Calculations on alpha-SnTe with HSEsol (remark: doubtful: the step to a band edge, which was taken from another method's bands, may not hold here) yield a calculated VBM–CBM gap of 0.00 eV. In the lab, SnTe (Fm-3m) shows a band gap of 0.18 eV.

Calculations on BiPd (P6₃/mmc) ([11̄00] axis strained uniaxially by +0.8%) with DFT (PBEsol) yield a calculated VBM–CBM gap of 0.00 eV. As measured, unstrained BiPd (orthorhombic, Cmc21) has a band gap of 0 eV (a metal, no gap).

Calculations on In2SeS (Pmn21) with HSE06@PBE yield a calculated VBM–CBM gap of 1.86 eV.

Calculations on ZrSn₃S₈ (R3̄m) ((0001) biaxial strain, ε = +1.5%) with HSE06@PBE yield a calculated VBM–CBM gap of 1.48 eV.

With HSE06 hybrid DFT, we obtain for BaSrFeBiO6 (F-43m) (at 8 GPa) (remark: not the ground state) a calculated VBM–CBM gap of 0.00 eV.

With DFT (PBEsol), we obtain for PtFe (Pm-3m) (remark: not the ground state) a calculated VBM–CBM gap of 0.00 eV. Experiment gives PtFe (P4/mmm) a band gap of 0 eV (metallic, no gap).

With DFT (PBE), we obtain for antiperovskite Cr₃PtN (magnetic ordering: ferromagnetic) a calculated VBM–CBM gap of 0.00 eV.

With r2SCAN meta-GGA, we obtain for FePtNi2 (P3m1) a calculated VBM–CBM gap of 0.00 eV.

Calculations on Ga₂AlP₃ (Imm2) with DFT (PBE) yield a calculated VBM–CBM gap of 1.68 eV.

With DFT (PBEsol), we obtain for KSc₂AgO₄ (C2/m) a calculated VBM–CBM gap of 2.32 eV.

Calculations on CsCl-type LaHg with AM05 yield a calculated VBM–CBM gap of 0.00 eV.

With TPSS, we obtain for Mg4SeTe3 (P-4m2) (+1.5% biaxial strain in the (100) plane, other dimensions held) a calculated VBM–CBM gap of 2.24 eV.

With DFT (PBE), we obtain for MgCr4S8 (R3m) (+3% uniaxial strain along [11-20]) a calculated VBM–CBM gap of 0.00 eV.

With r2SCANh, we obtain for PbGe₂Te₃ (Immm) a calculated VBM–CBM gap of 0.91 eV.

Calculations on hexagonal HfB₂ (under uniaxial strain of +3% in the [0001] direction, other dimensions fixed) with r2SCAN meta-GGA yield a calculated VBM–CBM gap of 0.00 eV. In experiments on unstrained HfB2 (P6/mmm), the band gap is 0 eV (a metal, no gap).

With DFT (PBE), we obtain for Al₆PAs₅ (Pm) ((001) biaxial strain, ε = -4.5%) a calculated VBM–CBM gap of 0.90 eV.